Simulation summary

| formula | space group | case | functional | ionization energy [eV] |
|---|---|---|---|---|
| monoclinic SnHf$_{2}$S$_{3}$Se$_{3}$ | No. 8 | sheet, 1 layer | PBE0@PBE | 6.75 |